{"compound": "LuOH", "space_group": "No. 166", "method": "r2SCAN+D3(BJ)", "hole effective mass m_h* harmonically averaged over directions [mₑ]": 0.823}
{"compound": "Be2CdSe3", "space_group": "No. 9", "method": "PBEsol", "hole effective mass m_h* harmonically averaged over directions [mₑ]": 0.403, "G_VRH [GPa]": 34.49, "E_Hill [GPa]": 88.44, "highest phonon frequency at q = 0 for the cell used in the calculation [cm⁻¹]": 516.9, "Poisson's ratio (Voigt–Reuss–Hill average)": 0.282, "polycrystalline longitudinal elastic wave velocity v_l [km s⁻¹]": 4.727}
{"compound": "RbNaZnS2", "space_group": "C2/c", "method": "r²SCAN", "hole effective mass m_h* harmonically averaged over directions [mₑ]": 0.993}
{"compound": "ordered AlP0.2As0.8", "space_group": "No. 119", "method": "r²SCAN", "hole effective mass m_h* harmonically averaged over directions [mₑ]": 0.287}
{"compound": "Ba4Mg2BiAsSb2", "space_group": "No. 6", "method": "PBEsol", "hole effective mass m_h* harmonically averaged over directions [mₑ]": 0.610}
{"compound": "Al3AsSb2", "space_group": "No. 156", "method": "MS0", "hole effective mass m_h* harmonically averaged over directions [mₑ]": 0.237}
{"compound": "AuAlSeS", "space_group": "No. 28", "method": "optB88-vdW", "hole effective mass m_h* harmonically averaged over directions [mₑ]": 0.334, "G_VRH [GPa]": 14.47, "E_Hill [GPa]": 36.39, "highest phonon frequency at q = 0 for the cell used in the calculation [cm⁻¹]": 467.3, "Poisson's ratio (Voigt–Reuss–Hill average)": 0.258}
{"compound": "Cs2SiH6", "space_group": "Fm-3m", "method": "AM05", "hole effective mass m_h* harmonically averaged over directions [mₑ]": 1.832, "G_VRH [GPa]": 8.97, "E_Hill [GPa]": 22.47, "stiffness matrix element C11 [GPa]": 27.83, "stiffness matrix element C12 [GPa]": 8.84}
{"compound": "ordered Si0.25Ge0.75N", "space_group": "No. 6", "method": "r²SCAN", "hole effective mass m_h* harmonically averaged over directions [mₑ]": 0.343, "highest phonon frequency at q = 0 for the cell used in the calculation [cm⁻¹]": 935.1, "mixing energy relative to SiN and GeN in the Pnnm structure [meV atom⁻¹]": 2.093}
{"compound": "NaKS", "space_group": "No. 129", "method": "r²SCAN", "remark": "doubtful", "hole effective mass m_h* harmonically averaged over directions [mₑ]": 1.751}
{"compound": "ZnHfN2", "space_group": "No. 122", "method": "GLLB-SC", "remark": "doubtful", "hole effective mass m_h* harmonically averaged over directions [mₑ]": 1.550}
{"compound": "Ba3S2Te", "space_group": "No. 164", "method": "PBEsol", "hole effective mass m_h* harmonically averaged over directions [mₑ]": 0.566, "G_VRH [GPa]": 22.84, "E_Hill [GPa]": 57.76, "stiffness matrix element C11 [GPa]": 69.12, "stiffness matrix element C12 [GPa]": 23.04}
{"compound": "ordered Hg0.25Mg0.75S0.75Te0.25", "space_group": "No. 160", "method": "PBEsol", "remark": "doubtful: the gap is so narrow that the bands may be inverted", "hole effective mass m_h* harmonically averaged over directions [mₑ]": 0.164}
{"compound": "BaCaBO3F", "space_group": "No. 174", "method": "r²SCAN", "hole effective mass m_h* harmonically averaged over directions [mₑ]": 1.765}
{"compound": "SrLuAgSe3", "space_group": "No. 63", "method": "BEEF-vdW", "hole effective mass m_h* harmonically averaged over directions [mₑ]": 0.428}
{"compound": "ordered Mg0.25Cd0.5Zn0.25S", "space_group": "No. 6", "method": "OFR2", "hole effective mass m_h* harmonically averaged over directions [mₑ]": 0.505}
{"compound": "NaCl2F", "space_group": "P4/mmm", "method": "LAK", "hole effective mass m_h* harmonically averaged over directions [mₑ]": 1.599}
{"compound": "Ga2STe2", "space_group": "No. 9", "method": "r²SCAN", "hole effective mass m_h* harmonically averaged over directions [mₑ]": 0.463, "highest phonon frequency at q = 0 for the cell used in the calculation [cm⁻¹]": 373.1}
{"compound": "CsKPdCl4", "space_group": "No. 47", "method": "LAK", "remark": "doubtful", "hole effective mass m_h* harmonically averaged over directions [mₑ]": 3.227}
{"compound": "Na2ScSbTe4", "space_group": "No. 10", "method": "revTPSS", "hole effective mass m_h* harmonically averaged over directions [mₑ]": 0.274}
{"compound": "Cd2PbS3", "space_group": "P63mc", "method": "vdW-DF-cx", "remark": "doubtful", "hole effective mass m_h* harmonically averaged over directions [mₑ]": 1.011}
{"compound": "KLuIn2Br6", "space_group": "No. 146", "method": "r²SCAN", "remark": "doubtful", "hole effective mass m_h* harmonically averaged over directions [mₑ]": 3.645}
{"compound": "Li7O2Cl3", "space_group": "No. 139", "method": "LDA", "remark": "doubtful", "hole effective mass m_h* harmonically averaged over directions [mₑ]": 1.548}
{"compound": "BaAl2S4", "space_group": "No. 66", "method": "PBEsol", "hole effective mass m_h* harmonically averaged over directions [mₑ]": 0.788, "G_VRH [GPa]": 20.01, "E_Hill [GPa]": 50.68, "Poisson's ratio (Voigt–Reuss–Hill average)": 0.267, "polycrystalline longitudinal elastic wave velocity v_l [km s⁻¹]": 4.535}